Simulation summary

r2SCAN+rVV10//rev-vdW-DF2 gives Ni(iPr-dad)2 adsorbed on Al/Ni-terminated NiAl(110) precovered with 4.9 C2H5 per nm² (1.64 nm² cell, iPr-dad: 1,4-diisopropyl-1,4-diazabutadiene) (remark: the same calculation in rev-vdW-DF2 missed its lab check on clean surfaces) a chemisorption or physisorption energy (negative if bound) of -0.78 eV and a shift in adsorption energy vs. the clean surface (positive if weaker) of 0.44 eV.
HISS gives the Cu-Ge pair (Cu_i–Ge_Si) in diamond cubic Si (net magnetization 0 μB (q = +1), 1 μB (q = 0)) (remark: depends on the cell's size; this method missed its lab check) a charge-state transition level (0/+) referenced to the VBM of 1.34 eV and a charge-state transition level (0/+) under the CBM of 0.08 eV.
DD-RSH-CAM gives B replacing S in ordered GeSe0.25S0.75 (space group P-1) (chemically ordered alloy, 2i site, 3 Ge neighbors, mean bond length 2.43 Å) (remark: this charge state isn't settled) a d_min(B–Ge), q = -1 of 2.09 Å, a Δr(B) from the lattice site, q = -1 of 0.26 Å, a d_min(B–Ge), q = -3 of 2.10 Å and a Δr(B) from the lattice site, q = -3 of 0.19 Å.
r2SCAN+rVV10 predicts that the reaction Mg* + F* + H(Me2amd)(g) → Mg(Me2amd)* + HF(g) (Me2amd = N,N'-dimethylacetamidinate) at a top Mg atom (originally bonded to 5 F) on (110) surface of MgF2 (1.58 nm² supercell) (remark: not checked against measurements) has a reaction energy of the ligand's uptake of 0.41 eV.
r2SCAN ΔSCF on r2SCAN+rVV10 geometries predicts that an I atom (bonded to Hf, and to 2 Zr of the surface) of intact adsorbed HfI4 on bare, unpassivated (-111) surface of the monoclinic polymorph of ZrO2 (adsorption density 0.75 nm⁻²) (remark: its lab check passed, but had no case like this) has an I 3d5/2 binding energy (referenced to the vacuum level of the adsorbate-free surface, calibrated to one measured line) of 624.45 eV.
r2SCAN ΔSCF on r2SCAN+rVV10 geometries predicts that a Cl atom (bonded to Ti of the surface) of the adsorbed product of the step ZrCl4 → ZrCl3* + Cl* on pristine TiN (100) facet (adsorption density 0.86 nm⁻²) (remark: not checked against measurements; the product may have lower forms) has a Cl 2p3/2 binding energy shift relative to Cl bonded to Zr in gas-phase ZrCl4 (work function of the adsorbate-free surface added) of -5.22 eV, a Cl 2p3/2 BE shift, initial-state part (adsorbate-free surface WF added, reference: Cl bonded to Zr in gas-phase ZrCl4) of -3.08 eV and a Cl 2p3/2 BE shift due to final-state effects, referenced to Cl bound to Zr in ZrCl4 vapor (WF of the adsorbate-free surface added to the BE) of -2.14 eV.
ωB97X-D3(BJ) predicts that SiCl4 + CH3CH2OH → SiCl3OCH2CH3 + HCl (gas-phase protonolysis) has an activation entropy at 298 K and 1 bar relative to the separated reactants on the singlet surface of -165.7 J/(mol K) and a ZPE correction to the singlet barrier height measured from the isolated reactants of -1.9 kJ/mol.
binary-encounter-Bethe (BEB) theory on G0W0 levels//ωB97X-D3(BJ) predicts that gaseous GeMe2Et (name: ethyldimethylgermanium) (remark: not checked against measurements) has a Maxwellian electron-impact ionization rate coefficient at Te = 2 eV of 7.4e-16 m³/s, a Maxwellian electron-impact ionization rate coefficient at Te = 3 eV of 4.7e-15 m³/s, a Maxwellian electron-impact ionization rate coefficient at Te = 5 eV of 2.7e-14 m³/s and a Maxwellian electron-impact ionization rate coefficient at Te = 10 eV of 1.3e-13 m³/s.
rev-vdW-DF2 predicts that the HfSi(210) surface reaction SiF4* → SiF3* + F* (Si-terminated slab, cell edges b < c < a) (remark: this method missed its lab check; DFT didn't follow the whole path) has a forward activation barrier from the adsorbed reactant of 0.15 eV and an ETS − E(gas-phase reactant) of -0.22 eV.
PBEsol ΔSCF on r2SCAN+rVV10 geometries gives a surface Ta atom (bonded to 5 N and H; 0.7 Å below the adsorbate-free surface's top heavy atom) beside intact adsorbed Sn(NMe2)4 on distorted form of the adsorbate-free c-TaN(100) surface (adsorption density 0.65 nm⁻²) (remark: its lab check passed, but had no case like this; the thin slab distorts; the surface is metastable, as it has a lower form; the slab is probably too thin, so it may be 0.4 eV off; at best metastable, as a reacted form is lower) a Ta 4f7/2 binding energy shift relative to the substrate peak of -0.29 eV.
harmonic transition-state theory on rev-vdW-DF2 predicts that the reaction Rh(C2H4)(Cp)* → Rh(C2H4)* + (Cp)* on Rh(111) (remark: this method missed its lab check on barriers; an adsorbate's ring lies on the surface, and has nearly left its metal; DFT didn't follow the whole path) has a log₁₀ of the forward rate constant kf (s⁻¹) at 200 °C of 11.9, a log₁₀ of the forward rate constant kf (s⁻¹) at 300 °C of 12.1 and a log₁₀ of the forward rate constant kf (s⁻¹) at 400 °C of 12.2.
HISS predicts that fluorine interstitial (F_i) in amorphous Ga2O3 (average over sites) (remark: a learned potential made the glass; not checked against measurements; a lower hop is often missed; one hop doesn't show how mobile it is) has a minimum migration barrier for a single F hop in the -1 charge state of 0.97 eV.